Computed values

aqueous Si-O scission with HF2⁻ as the etching species (Si(OH)3-OSiH3 cluster for SiO2) (no further explicit waters, etchant at 1 mol/L, associative path) was studied in B3LYP-D4/C-PCM (remark: this method missed its lab check; with so few waters the separated reactants lie too high, so the etchant seems too reactive), where its Gibbs energy change at 25 °C on going from the structure at the foot of the ωB97M-V barrier to the one at its top equals 54.9 kJ mol⁻¹.
Interstitial O next to interstitial O in monoclinic HfO2 (P21/c) (charge -1, spin 1/2, about C1 symmetry, nucleus: O with 3 Hf at 2.04 to 2.11 Å, 2.52 Å from the atom with the most spin) was studied in hybrid DFT (HSE06) (remark: this charge is never the stable one), where its isotropic ¹⁷O HFCC equals -8.82 MHz, its anisotropic part b of the ¹⁷O hyperfine interaction (A∥ = a_iso + 2b) equals -5.17 MHz, its nuclear quadrupole coupling constant of ¹⁷O equals 1.22 MHz, its nuclear quadrupole coupling asymmetry η equals 0.66, its Voronoi atomic spin population ρ equals 0.028 electrons and its local s-channel spin population (PAW-sphere projection) equals 0.001 electrons.
oxidative attack by H2O2 on the Si–H bond of SiH2F-H in water (3 extra explicit H2O, [etchant] = 1 M, multistep oxidation, not the lowest path found) was studied in ωB97M-V/SMD//B3LYP-D4 (remark: this method missed its lab check; rough, as a constrained structure stands in for a saddle), where its Gibbs free energy of activation ΔG‡ at 25 °C for the greatest climb from the reactants or any previously reached minimum equals 106.0 kJ mol⁻¹.
The reaction HfCp(NMe2)3 → C11H22HfN3* + H* (by C-H scission; HfCp(NMe2)3 = (cyclopentadienyl)tris(dimethylamido)hafnium) at a full inhibitor layer of methanesulfonic acid (bound by MeSO3H → CH3SO3* + ½ H2; 5.4 per nm²), less one molecule per cell, on clean (111) surface of copper (lateral cell area: 1.48 nm²) was studied in r²SCAN+rVV10 (remark: an unconfirmed saddle; the inhibitors move aside, over an unknown barrier; the reference layer relaxed to a lower form), where its interatomic distance between the reacting carbon and hydrogen atoms at the transition state equals 1.53 Å, its interatomic distance between the reacting hydrogen and copper atoms at the transition state equals 2.13 Å and its interatomic distance between the reacting carbon and copper atoms at the transition state equals 3.28 Å.
B on Mg's site next to F on O's site in MgO (Fm-3m) (in its lowest form at each charge) was studied in hybrid DFT (HSE06) (remark: not checked against measurements), where its change in defect formation energy at -1.5% volumetric strain under hydrostatic deformation, charge state +2, Fermi level at the VBM equals 82 meV, its change in defect formation energy at +1.5% volumetric strain under hydrostatic deformation, charge state +2, Fermi level at the VBM equals -89 meV, its strain-induced change in formation energy of the defect in charge state +2 with the Fermi level at the valence band maximum, most favourable orientation, (001) biaxial strain of -2% equals 180 meV, its strain-induced change in formation energy of the defect in charge state +2 with the Fermi level at the valence band maximum, most favourable orientation, (001) biaxial strain of +2% equals -191 meV, its formation energy at -1% strain under [110] uniaxial stress relative to the unstrained crystal, charge state +2, energetically most favourable orientation, Fermi level at the valence band maximum equals 70 meV and its formation energy at +1% strain under [110] uniaxial stress relative to the unstrained crystal, charge state +2, energetically most favourable orientation, Fermi level at the valence band maximum equals 16 meV.
Within LAK on r²SCAN geometries, an O atom (bonded to 3 In and 1 Zn at 2.07 to 2.27 Å) in low-density a-InGaZnO4 model with ρ = 4.75 g·cm⁻³ (undefected host, quenched structure no. 1) (remark: such values missed their lab check; a learned potential made the glass; the sign means little, as η is near 1) is found to have a NQCC C_Q for ¹⁷O of -2.91 MHz.
Within r²SCAN+rVV10, wurtzite GaN co-doped with Li (8.33% of cation sites) and Si (16.7% of cation sites) (σ = 0, single SQS configuration, Ga36Si8Li4N48) (remark: not checked against measurements) is found to have a longitudinal bulk acoustic wave velocity along the c axis, open circuit of 8.47 km s⁻¹.
Zn in an interstitial position in Ta3N5 (Cmcm) was studied in DD-RSH-CAM (remark: a further charge may be stable; a lower state may be missing; this method missed its lab check), where its most positive thermodynamically stable charge state equals 2 e and its lowest stable net charge equals 0.00 e.